With r2SCAN meta-GGA, we obtain for off-center N on the Si site in W5Si3 (I4/mcm) (silicon site, Wyckoff 4a) (remark: not checked against measurements) a relative formation energy of N (most stable site = 0) under extreme W-rich conditions, at which a native defect forms at no energy cost of 0.00 eV, a relative formation energy of N (most stable site = 0) under extreme Si-rich conditions, at which a native defect forms at no energy cost of 1.29 eV and a formation energy above that of the most favorable N site, for chemical potentials at the middle of their allowed range of 0.35 eV. With ωB97M-V/C-PCM//B3LYP-D4, we obtain for HF + Sb(OH)2(OSb(OH)2) → SbF(OH)2 + Sb(OH)3 (in water) (1 M in pure H2O, no dissociation, no explicit solvent waters) (remark: checked against only a few measurements) a Gibbs free energy of reaction at 25 °C of -29.0 kJ/mol. With optB88-vdW on rev-vdW-DF2 geometries, we obtain for an ordered monolayer of the phosphonic acid C4H11O3P (R-PO(OH)2 → RPO3H* + ½ H2, R = butyl) on bare Cu(100) surface (coverage 3.94 molecules nm⁻², 1 per surface cell) (remark: not checked against measurements) a reaction energy per molecule relative to the uncoated surface and gas-phase molecules (negative = favorable) of -2.16 eV. With r2SCAN meta-GGA, we obtain for an O atom (bonded to 2 In and 1 Zn at 1.95 to 2.07 Å) in low-density amorphous InGaZnO4 (5.24 g/cm³) (undefected host, quenched structure no. 1) (remark: such values missed their lab check; a learned potential made the glass) an oxygen-17 quadrupolar coupling C_Q of 5.07 MHz and a quadrupolar asymmetry of 0.42. With rev-vdW-DF2//r2SCAN+rVV10, we obtain for the reaction PhSH → SPh* + H* (by S-H scission, opening one of the surface's Si-N bonds; PhSH = benzenethiol) on a-Si3N4 with 4.3 NH2/nm² and 4.3 NH/nm² (1.16 nm² periodic slab model) (remark: r2SCAN+rVV10 missed its lab check on barriers; a lower path may exist; its edge-sharing tetrahedra may be unusually reactive; one patch of a glass that a learned potential made; the slab has a lower form) an activation barrier from the adsorbed state of 0.67 eV and an ETS − E(separated reactants) of -0.09 eV. Calculations on a T-phase (P42/nmc) HfO2 (101) film with 6 layers of metal ions and vacuum on both sides (indexed on a 3.6 × 3.6 × 5.2 Å cell, 1×2 cell, bare, doped with 2 Al for Hf and 1 O vacancy per 89 Å² cell, dopants in the middle layers) with PBEsol on r2SCAN+rVV10 geometries (remark: not checked against measurements; the doped film is only metastable) yield a solution energy E_sol with respect to α-alumina and monoclinic HfO2 of 0.775 eV per Al and an absolute value of the change in the vacuum potential jump on dopant incorporation of 0.18 eV. With PBE0-D3(BJ)//ωB97X-D3(BJ), we obtain for the gas-phase dissociative ionization e⁻ + AlH(NEtMe) → Al(NEtMe)⁺ + H + 2 e⁻ (remark: not checked against measurements) a thermochemical threshold at 0 K of 9.39 eV. With scalar-relativistic r2SCAN, we obtain for an isolated C⁰–Ga⁰ atom pair (lowest-energy spin-unrestricted solution found) an excess of α over β electrons at an interatomic distance of 0.4 Å of 1, an excess of α over β electrons at an interatomic distance of 0.45 Å of 1, an excess of α over β electrons at an interatomic distance of 0.5 Å of 1, an excess of α over β electrons at an interatomic distance of 0.6 Å of 1, an excess of α over β electrons at an interatomic distance of 0.7 Å of 1 and an excess of α over β electrons at an interatomic distance of 0.8 Å of 1. Calculations on the reaction Ru(EtCp)(dmpd)* → Ru(EtCp)* + dmpd* on Ru(0001) precovered with 0.6 (EtCp) per nm² (1.59 nm² cell, dmpd: 2,4-dimethylpentadienyl) with harmonic transition-state theory on optB88-vdW//rev-vdW-DF2 (remark: the same calculation in rev-vdW-DF2 missed its lab check on clean surfaces' barriers; any barrier to entering the layer is left out; only an estimate, as no saddle converged; may be too fast, as any rise to the separated fragments isn't counted) yield a common logarithm of the reaction probability per surface collision from the gas phase at 300 °C, layer blocking not included of 0.0. Calculations on the etch step (*Ge)(*Si)GeCl2 + Cl2(g) → (*Si)GeCl3 + *GeCl (Cl2 breaking the Ge-Ge back bond; once the site has reacted with 1 Cl2) on Cl/Si0.5Ge0.5(100)-(2×1) at a coverage of one Cl on each dimer atom (at the Ge that starts bonded to Cl at 2.18, Cl at 2.27, Si at 2.44 and Ge at 2.52 Å, whose 2.52 Å bond breaks, 1.22 nm² cell) with HSE06-D3(BJ)//r2SCAN+rVV10 with a ωB97M-V cluster correction (remark: r2SCAN+rVV10 missed its lab check on barriers; a lower path may exist; includes the strain of a crowded layer; one random arrangement of the alloy) yield an activation energy from the adsorbed state of 0.83 eV, a relative TS energy (separated reactants = 0) of 0.73 eV, a back-reaction barrier of 2.59 eV and an overall activation energy (maximum energy increase from any state to any subsequent state) of 0.83 eV. Calculations on the Co(i)-B(Si) associate in Si (charge 0, spin 1, about C3v symmetry, nucleus: Si with 4 Si at 2.35 to 2.37 Å, 4.4 Å from the atom with the most spin, mean of 6 alike) with HSE06 hybrid DFT (remark: the isotropic part lacks core polarization) yield a ²⁹Si A-tensor principal component of least magnitude of -3.75 MHz, an intermediate-magnitude principal value of the ²⁹Si hyperfine tensor of -3.90 MHz and a largest-magnitude principal value of the ²⁹Si hyperfine tensor of -5.16 MHz. With ωB97M-V//PBE0-D3(BJ), we obtain for the gas-phase reaction Si3H8 → SiH3SiH2 + SiH3 (remark: not checked against measurements) a ΔH_rxn at 298 K of 316.8 kJ/mol. Calculations on the symmetric Σ17 (530)[001] tilt boundary in bcc Mo with H atoms at the interface (interstitial solute, 3.46×10¹⁴ atoms/cm²) with PBEsol + Landauer transport (remark: the same calculation in r2SCAN missed its lab check on pure metals' clean boundaries; the solute changed the boundary's structure; may not be converged) yield a segregation-induced change in GB specific resistance of -0.014 fΩ m², a resistance–area product (RA) of 0.797 fΩ m², a 1 − T̄ (T̄ = mean electron transmission probability) of 49.6 % and a G/A (Landauer) of 0.6229 ×10¹⁵ S/m². Calculations on the reaction Hf(CH3)2* + Cl* + CH4(g) → Hf(CH3)3* + HCl(g) at a top Hf atom (originally bonded to 4 O and 3 Cl) on chlorinated monoclinic HfO2(-111), with 9.2 Cl per nm² (1.31 nm² cell) with rev-vdW-DF2//r2SCAN+rVV10 (remark: not checked against measurements; includes the strain of a crowded layer; may include a rearrangement of the surface) yield a reaction energy of the ligand's uptake of 2.38 eV. Calculations on SiMe3(NMe2) adsorbed on bare TiN(111), ending in Ti (coverage 1.08 per nm², reacted: split into SiC4H10N (on Ti), 2 × H (on Ti) and CH3 (on Ti), 1 Si-C and 2 C-H bonds opened) with rev-vdW-DF2 (remark: the same calculation in r2SCAN+rVV10 missed its lab check; other products may be lower) yield a reactive adsorption energy E_ads vs. gas-phase adsorbate (more negative = stronger binding) of -4.97 eV. Calculations on Ca-doped polar orthorhombic Hf0.5Zr0.5O2 (Pca2₁) with Ca on 3.12% of cation sites and charge-compensating vacancies on 1.56% of O sites ((111) thin film, +1% epitaxial strain, one Zr16Hf15CaO63 SQS supercell, lowest unconstrained path found for ferroelectric switching of 32 f.u.) with DFT-LDA (remark: not checked against measurements) yield a polarization reversal barrier of 28.5 meV per formula unit. With r2SCAN+rVV10, we obtain for w-GaN with Zn at 12.5% of the metal sites and charge-balancing vacancies at 4.17% of the N sites (zero stress, single Ga42Zn6N46 SQS, homogeneous polarization switching via the nonpolar h-BN-like phase) (remark: not checked against measurements) a polarization reversal barrier of 410.1 meV per formula unit and an energy difference between the reversed and initial states at fixed dopant positions of 18.3 meV per formula unit. With CCSD(T)//PBE0-D3(BJ), we obtain for the gas-phase reaction PH2(tBu) + NH3 → PH2(NH2) + isobutane (remark: not checked against measurements) a heat of reaction at 298 K (ΔH, negative if exothermic) of 5.3 kJ/mol. With r2SCAN meta-GGA, we obtain for an excess Ir atom in non-crystalline NbN (relaxed from the largest voids, site-averaged) (remark: a learned potential made the glass) a Bader charge of Ir at the saddle point of the lowest-barrier hop of -0.45 e, an Ir Bader volume in the transition state for the lowest-barrier migration hop of 19.7 Å³, an on-site magnetic moment of iridium at the saddle point of the lowest-activation-energy hop of 0.0 μB and a nearest-neighbor distance of Ir at the saddle point of the lowest-barrier hop of 2.00 angstrom. With B2GP-PLYP-D3(BJ)//ωB97X-D3(BJ), we obtain for the splitting of a free ZrOI2 molecule into neutral ZrOI and I fragments (remark: not checked against measurements) a bond dissociation energy at 0 K of 3.76 eV. With HSE06 + Boltzmann transport with a constant mean free path, we obtain for Sc5Rh2In4 (Pbam) (r2SCAN cell and atomic positions, with b > a > c) (remark: the same calculation in r2SCAN missed its lab check; so anisotropic that a polycrystal's value can lie far from the mean) an apparent carrier density 1/(e·abs(⟨RH⟩)) at 295 K of 15.1 ×10²² cm⁻³ and a μH/λ at 295 K (mean free path λ in nm) of 0.185 cm² V⁻¹ s⁻¹. Calculations on the fragmentation of surface-bound Mo(HI)NI into surface-bound MoNI and HI on the (001) face of beta-Mo2N terminated by molybdenum and nitrogen with harmonic transition-state theory on rev-vdW-DF2 (remark: this method missed its lab check on barriers; no saddle, and the path may rise further; a reactant or product has no intact minimum) yield a log10 of the backward rate constant in site⁻¹ s⁻¹ at 300 °C and unit coverages of 9.0. Calculations on a C atom (in C2H6Si; bonded to 3 H and Si; one of 2 alike) of the adsorbed product of the step SiMe3* → SiMe2* + Me* (earlier: SiMe3(NMe2) dissociates at its bond to NMe2) on clean Al(111) surface (at a coverage of 0.91/nm²) with r2SCAN on r2SCAN+rVV10 geometries (remark: the product may have lower forms) yield a Bader effective charge of carbon in the ground state of -0.70 e, a net Bader charge of the core-ionized carbon atom, core-hole charge included of -1.38 e and a Bader electrons gained by the adsorbate upon core-hole creation (overestimates the charge transfer) of 0.57. With r2SCAN with a full core hole, we obtain for an O atom (neighbours Zn at 1.93 Å (which has 4 O), Zn at 1.99 Å (4 O), Ga at 2.06 Å (5 O), In at 2.12 Å (6 O)) in amorphous mixed oxide of indium, gallium and zinc in the atomic proportions 1:3:6 (quenched, defect-free, sample ID 4, 1 eV broadening applied, energy calibrant: measured ZnO peak) (remark: such values missed their lab check; a learned potential made the glass) an onset energy of the oxygen K-edge NEXAFS spectrum at the 0.25 Mb level of 532.35 eV, an E_centroid (O K-edge XAS, 528–548 eV) of 538.81 eV, an O K-edge XANES peak energy (peak 1 of 2) of 534.9 eV and a position of the 2nd of 2 oxygen K-edge absorption peaks of 538.2 eV. Calculations on an adlayer of SiH3 on Ni(111) (0.85 nm² cell) with RPBE//rev-vdW-DF2 (remark: not checked against measurements) yield an adsorbate formation energy averaged over the layer, 1.2 nm⁻², with chemical potentials set by SiH4(g) and H2(g) of -0.98 eV, an adsorbate formation energy averaged over the layer, 2.4 nm⁻², with chemical potentials set by SiH4(g) and H2(g) of -0.96 eV, an adsorbate formation energy averaged over the layer, 3.5 nm⁻², with chemical potentials set by SiH4(g) and H2(g) of -0.87 eV and an adsorbate formation energy averaged over the layer, 4.7 nm⁻², with chemical potentials set by SiH4(g) and H2(g) of -0.73 eV. With r2SCAN meta-GGA, we obtain for Y-substituted wurtzite GaN (33.3% cation-site substitution) ((0001) epitaxial film, -2% biaxial strain, alloy modeled by one Ga32Y16N48 SQS) (remark: not checked against measurements) a piezoelectrically stiffened longitudinal sound velocity along the c axis of 6.69 km/s. With r2SCAN + a Boltzmann size-effect model, we obtain for Al2CuMg (Cmcm) ((001) top surface, current along [100], single crystal with fully diffuse surfaces) (remark: not checked against measurements; its bulk resistivity comes from a calculation that missed its lab check) a thin-film resistivity at 295 K and 5 nm thickness of 17.9 μΩ·cm, a thin-film resistivity at 295 K and 10 nm thickness of 12.2 μΩ·cm and a thin-film resistivity at 295 K and 20 nm thickness of 8.95 μΩ·cm. With r2SCAN meta-GGA, we obtain for (Ca, Si)-codoped w-AlN with Ca on 8.33% and Si on 8.33% of cation sites ((0001) epitaxial film, -3% biaxial strain, alloy modeled by one Al40Ca4Si4N48 SQS) (remark: the same calculation in r2SCAN+rVV10 missed its lab check) an electromechanical coupling factor kt² of 2.3 %. With CCSD(T)//ωB97X-D3(BJ), we obtain for the gas-phase dissociative electron attachment e⁻ + Ni(CO)(N2) → Ni(N2)⁻ (as loosely held pieces) + CO (remark: not checked against measurements; some of this molecule's thresholds have a large triples correction) a thermochemical threshold at 0 K of 1.97 eV. Calculations on rock-salt SnAs (Fm-3m) with r2SCAN + SOC + Boltzmann transport (remark: the same calculation in r2SCAN missed its lab check; the phonons aren't converged) yield a phonon-limited electron mean free path at 295 K, calculated as ρλ divided by the phonon-limited resistivity of 9.88 nm and an electronic mean free path at 295 K, weighted by contribution to the current of 10.1 nm. Calculations on ScNi (Pm-3m) (relaxed using the r2SCAN functional) with r2SCAN meta-GGA yield an average Fermi velocity of 6.36 ×10⁵ m/s. With HSE06 on r2SCAN geometries, we obtain for an O atom (bonded to 4 In; 2.68 Å from the defect) at an O vacancy (charge 0; the missing O was bonded to 3 In and 1 Zn; nearest metals In at 1.5 Å, Zn at 1.8 Å, In at 2.3 Å, In at 2.9 Å and Zn at 3.3 Å) in amorphous mixed oxide of indium, gallium and zinc in the atomic proportions 5:1:6 (remark: such values missed their lab check; a learned potential made the glass) an oxygen-17 quadrupolar coupling C_Q of 2.47 MHz.